First-principles data

- bare monoclinic-phase HfO2 (-111) substrate, O atom (in C3H5O2; bonded to C, and to Hf of the surface; one of 2 alike) of reacted EtCOOH (split into C3H5O2 (on Hf) and H (on O)), θ = 0.76 nm⁻²: r²SCAN ΔSCF on r²SCAN+rVV10 geometries (remark: its lab check passed, but had no case like this; other products may be lower) O 1s binding energy (referenced to the vacuum level of the adsorbate-free surface, calibrated to one measured line) 537.17 eV, O 1s CLS relative to the substrate component 1.68 eV, initial-state term of ΔE_B(O 1s) relative to the substrate line 0.60 eV, screening component of the substrate-referenced oxygen 1s binding-energy shift 1.08 eV
- a-InGaZnO4 (cooling rate 270 K/ps), Ga atom (bonded to 4 O; 3.37 Å from the defect) at interstitial H (charge +1; as a hydroxyl; nearest metals Zn at 2.3 Å, Zn at 2.5 Å, Ga at 2.7 Å, Ga at 3.0 Å and In at 3.0 Å): LAK on r²SCAN geometries (remark: such values missed their lab check; a learned potential made the glass) gallium-71 quadrupolar coupling C_Q -17.2 MHz